crystal; symmetry; system; functional; result
hexagonal RbScO2; No. 194; -4.5% (0001) biaxial strain; DFT-PBE; electron band mass 0.59 m₀
KNaTiF6; F-43m; -; DFT-PBEsol; orientationally averaged electronic relative permittivity ε_r,∞ 2.070